First-principles data

Within r2SCAN, AlB₃N₄ (space group Imm2) (remark: doubtful) is found to have a directionally averaged hole effective mass (harmonic mean) of 1.062 m_0.